DFT-LDA gives the (010) surface plane of orthorhombic Cs1 F3 Na2 (Immm) (film thickness 4.6 Å) (remark: doubtful: it includes the strain energy of another functional's geometry) a surface energy σ of 0.44 J/m^2. PET-OMAD-S (machine-learned potential) gives the (001) surface plane of monoclinic As1 P1 Rh1 (P2₁/c) (film thickness 5.5 Å) a surface energy σ of 1.15 J/m^2. HSE predicts that the (100) surface of CaZrIr2Al (I-4m2) (8.4 Å film) (remark: doubtful: it includes the strain energy of another functional's geometry) has a surface energy σ of 1.43 J/m^2. GGA-PBEsol gives the (001) surface plane of monoclinic Cr1 Ru2 (C2/m) (film thickness 18.1 Å) a surface energy σ of 3.42 J/m^2. r²SCAN gives the (001) surface plane of scheelite-type potassium tetraoxotechnetate(VII) (film thickness 9.4 Å) a surface energy σ of 0.20 J/m^2. rVV10 predicts that the (110) surface plane of cubic Ca1 Ga1 In1 La1 (F4̄3m) (film thickness 10.7 Å) (remark: doubtful: it includes the strain energy of another functional's geometry) has a surface energy σ of 0.81 J/m^2. WC gives the (110) surface plane of tetragonal Cu8 Sb1 (I4/mmm) (film thickness 11.0 Å) (remark: doubtful: it includes the strain energy of another functional's geometry) a surface energy σ of 1.83 J/m^2. MACE-MPA-0 (machine-learned potential) predicts that the (110) surface plane of orthorhombic As1 Cu1 Te3 (Cmc2₁) (film thickness 12.4 Å) has a surface energy σ of 0.16 J/m^2. HSE gives the (0001) surface plane of rhombohedral Au1 Ni3 Sb8 (R3̄) (film thickness 10.9 Å) (remark: doubtful: it includes the strain energy of another functional's geometry) a surface energy σ of 1.09 J/m^2. GGA-PBEsol predicts that the (10-10) surface of Pb2Sn2SeTe3 (R-3m) (5.1 Å film) has a surface energy σ of 0.29 J/m^2. r²SCAN predicts that the (010) surface plane of monoclinic Ag1 Ca1 Ge2 (P2₁/m) (film thickness 8.5 Å) has a surface energy σ of 0.80 J/m^2. PET-OMAD-S (machine-learned potential) predicts that the (010) surface plane of monoclinic ordered Mg₀.₂Zn₀.₈Se₀.₈Te₀.₂ (Cm) (film thickness 6.1 Å) has a surface energy σ of 0.41 J/m^2. GGA-PBEsol gives the (100) surface plane of monoclinic Au2 Pd1 Sn6 (C2/m) (film thickness 5.0 Å) a surface energy σ of 0.72 J/m^2. r²SCAN gives the (11-20) surface of LuScO2 (R-3m) (5.2 Å film) a surface energy σ of 1.32 J/m^2. MS-B86bl predicts that the (100) surface of Sc2CoAl4Ge2 (I4/mmm) (8.0 Å film) (remark: doubtful: it includes the strain energy of another functional's geometry) has a surface energy σ of 1.45 J/m^2. GGA-PBEsol gives the (11-20) surface of FePd3 (R-3m) (5.4 Å film) a surface energy σ of 2.05 J/m^2. r²SCAN predicts that the (001) surface plane of cubic Cu1 Se1 Te1 (P2₁3) (film thickness 6.3 Å) has a surface energy σ of 0.16 J/m^2. vdW-DF2 gives the (110) surface plane of cubic As1 Ba2 (Fm3̄m) (film thickness 13.6 Å) (remark: doubtful: it includes the strain energy of another functional's geometry) a surface energy σ of 0.38 J/m^2. GGA-PBEsol gives the (101̄1) surface plane of rhombohedral Au1 In4 Ni2 (R3̄m) (film thickness 7.2 Å) a surface energy σ of 0.94 J/m^2. PET-OMat-S+D3(BJ) (machine-learned potential) gives the (100) surface plane of orthorhombic H1 K1 Sn1 (Ama2) (film thickness 7.0 Å) a surface energy σ of 0.41 J/m^2. BEEF-vdW gives the (110) surface plane of orthorhombic La2 Rh1 Sn4 (Amm2) (film thickness 8.1 Å) (remark: doubtful: it includes the strain energy of another functional's geometry) a surface energy σ of 0.90 J/m^2. r²SCAN gives the (100) surface plane of monoclinic Bi1 Mo1 Ti4 (C2/m) (film thickness 14.3 Å) a surface energy σ of 2.21 J/m^2. WC gives the (0001) surface plane of hexagonal Rh3 Ta1 (P6₃/mmc) (film thickness 11.0 Å) (remark: doubtful: it includes the strain energy of another functional's geometry) a surface energy σ of 2.66 J/m^2. MACE-MPA-0 (machine-learned potential) predicts that the (010) surface plane of monoclinic Al1 As2 Ga2 N1 (Cm) (film thickness 7.5 Å) has a surface energy σ of 0.45 J/m^2. r2SCAN+SOC gives the (100) surface plane of tetragonal ordered Ta₀.₅Nb₂.₅W (I4/mmm) (film thickness 11.4 Å) (remark: doubtful: it includes the strain energy of another functional's geometry) a surface energy σ of 2.55 J/m^2. HSE gives the (010) surface plane of orthorhombic Al1 Ga2 Mg3 (Ibam) (film thickness 14.2 Å) (remark: doubtful: it includes the strain energy of another functional's geometry) a surface energy σ of 0.70 J/m^2. GGA-PBEsol predicts that the (110) surface of WRhPt (Imm2) (8.9 Å film) has a surface energy σ of 2.63 J/m^2. GAM gives the (110) surface of MgZrZn2 (Fm-3m) (16.1 Å film) (remark: doubtful: it includes the strain energy of another functional's geometry) a surface energy σ of 1.39 J/m^2. HSE gives the (010) surface of La2PtCuGe4 (Amm2) (4.3 Å film) (remark: doubtful: it includes the strain energy of another functional's geometry) a surface energy σ of 1.09 J/m^2. PET-MAD-S 1.6 (machine-learned potential) predicts that the (101̄1) surface plane of trigonal As2 O6 Ra1 (P3̄1m) (film thickness 7.0 Å) has a surface energy σ of 0.46 J/m^2. r2SCAN-L predicts that the (010) surface plane of orthorhombic C2 N1 Ti3 (Immm) (film thickness 8.5 Å) (remark: doubtful: it includes the strain energy of another functional's geometry) has a surface energy σ of 1.57 J/m^2. PET-OMat-S (machine-learned potential) predicts that the (100) surface plane of tetragonal Hf2 Ni1 Si2 (P4/mbm) (film thickness 9.2 Å) has a surface energy σ of 2.03 J/m^2.